First-principles data

formula  case  theory  result
gaseous CuCp(C2H4)⁺  doublet, cation of: (cyclopentadienyl)(ethylene)copper  ωB97X-D3(BJ)  Hirshfeld atomic charge of Cu 0.52 e; q_Hirshfeld(Cp) 0.30 e; stockholder (Hirshfeld) charge on the coordinated ethene 0.18 e; net Hirshfeld spin population at the Cu site 0.20; Hirshfeld spin population on the Cp ligand 0.79; Hirshfeld spin population on the ethylene ligand 0.01
gaseous CuCl(NH3)⁻  doublet, anion of: amminechlorocopper  ωB97X-D3(BJ)  Hirshfeld atomic charge of Cu -0.18 e; Hirshfeld atomic charge of Cl -0.53 e; Hirshfeld charge of the ammine ligand -0.29 e; net Hirshfeld spin population at the Cu site 0.45; net Hirshfeld spin population at the Cl site 0.01; Hirshfeld spin population ρ_s(NH₃) 0.54